DFT results

- Y₂C₃N₆ [C2/m], manganese-on-yttrium substitution, 25% Mn: r²SCAN lattice parameter a 14.49 angstrom, b-axis length 3.668 angstrom, c-axis length 5.210 angstrom, avg. dopant–NN distance (7 neighbors) 2.289 angstrom, per-atom volume change ΔV/V0 -3.013 %
- LaPtRhGe₂, thin film exposing the (100) face, about 8 Å thick (on the ordered crystal's own axes), with Ir for the outermost Pt: N12 vacuum work function 3.58 eV
- Au₈In [C2/m], (100) face, 8.6 Å film: HSE12s (remark: doubtful) DOS near EF (about ±0.2 eV) 0.271 states/eV per atom
- TaMo₂B₂ [P4/mbm], (100) face, 6.1 Å film: PBEsol+DMFT calculated band-gap energy 0.00 eV
- MgCdZnSe3 [P3m1], (11-20) surface, 10.4 Å film: HSE06 average nearest-neighbour interatomic distance 2.498 angstrom, distance between the top and bottom atomic planes of the slab 8.996 angstrom, minimum interatomic distance 2.396 angstrom
- Ta₅Ti₂C₇ [R3̄m]: PBEsol elastic stiffness c33 554.0 GPa, elastic stiffness c44 249.3 GPa, Poisson's ratio (Hill) 0.223
- CaO₃ [Aea2]: HSE06 calculated band-gap energy 4.77 eV
- Cr₂MoVN₄ [P6̄m2]: r²SCAN lattice parameter a 2.764 angstrom, c-axis length 10.50 angstrom
- Mg₄Au₃Ga [P4/mmm]: PBEsol average volume per atom 17.6 A^3/atom
- CuTi₂Bi₃ [P4̄m2], neutral antisite copper on the bismuth sublattice (8-fold site), 24-atom cell, from the pure elements: r²SCAN ΔEf 1.45 eV
- TiTa₅Al₂C₄ [P3m1], silicon-on-aluminum substitution (next to 6 Al and 6 Ta), 1 in 8: r2SCAN+rVV10 DOS near EF (about ±0.4 eV) 0.266 states/eV per atom
- Ba₂TaNbO₆ [Fm3̄m]: HSE06 (remark: doubtful: it includes the strain energy of another functional's geometry) heat of formation -2.92 eV per atom
- YFeF6 [C2/m], sheet, 1 layer: HISS electron affinity 4.83 eV
- InS [R-3m], sheet, 4 layers: r2SCAN+D3(BJ)-ATM+SOC ionization potential 6.13 eV
- PtCu₂Al [F4̄3m], (110) face, 8.4 Å film: r2SCAN+SOC (remark: doubtful) DOS near EF (about ±0.2 eV) 0.293 states/eV per atom
- La14InSn [P4/mmm], neutral La vacancy (site 2 of 5), 32-atom cell, from the pure elements: r²SCAN ΔEf 1.42 eV
- Sc₆CN₂ [C2/m], (100) face, 6.9 Å film: HSE06 (remark: doubtful: it includes the strain energy of another functional's geometry) surface energy γ 1.27 J m-2
- Al₃NiTe₄Br₄ [P1]: rev-vdW-DF2 calculated band-gap energy 0.00 eV
- ScFeCo₂C [P4/mmm], nickel-on-cobalt substitution, 1 in 12: SevenNet-0 (machine-learned potential) substitutional energy -0.19 eV
- D019 MoIr₃: PBEsol+DMFT maximum long-time d-shell magnetic moment in the paramagnetic phase 0.110 μB, maximum instantaneous local moment of a d shell 1.753 μB
- Ca₂IrZn₆ [P3̄m1], (0001) face, 6.0 Å film: optPBE-vdW calculated band-gap energy 0.00 eV
- YSb4Te7 [P-3m1], Bi substituting for Sb (3-fold site), 1 in 12: r2SCAN+D3(BJ) DOS near EF (about ±0.4 eV) 0.392 states/eV per atom
- Y₃ZnAl₂ [P4/mmm], silicon-on-aluminum substitution, 1 in 8: SevenNet-l3i5 (machine-learned potential) substitutional energy -0.48 eV
- SrCo₂Ga₂, thin film exposing the (100) face, about 10 Å thick, with Cd for the outermost Ga: PBEsol average nearest-neighbour interatomic distance 2.464 angstrom, thickness t measured between outermost atomic centres 9.466 angstrom, first-neighbor distance from a substitutional site to the film's host atoms 2.480 angstrom
- TiCrCo₁₀ [P1]: PBEsol (remark: doubtful) heat of formation -0.02 eV per atom
- SrCuBiS₃ [P2₁/m], (001) face, 8.4 Å film: HLE16 ionization potential 6.10 eV
- TaW₂SnS₈ [P3m1], neutral antisite tantalum on the tungsten sublattice (site 2 of 2), 36-atom cell, from the pure elements: r2SCAN+rVV10 ΔEf -1.17 eV
- Sc₅Co₄Pd [P4/mmm], (101) face, 9.1 Å film: r²SCAN DOS near EF (about ±0.2 eV) 0.766 states/eV per atom
- Pt₈Ga [I4/mmm], nickel-on-platinum substitution (next to 2 Ga and 10 Pt), 1 in 24: r²SCAN lattice parameter a 8.278 angstrom, c-axis length 3.936 angstrom, avg. dopant–NN distance (12 neighbors) 2.723 angstrom, per-atom volume change ΔV/V0 -0.913 %
- calcium zirconium oxide [R3̄]: HSE12s (remark: doubtful) reciprocal of the direction-averaged inverse hole effective mass 2.404 m_e
- Rb2PtH6 [Fm-3m]: HSE06 calculated band-gap energy 5.11 eV
- Zr₃TaS₈ [R3̄m], neutral carbon interstitial, 24-atom cell: r2SCAN+D3(BJ) DOS near EF (about ±0.4 eV) 0.258 states/eV per atom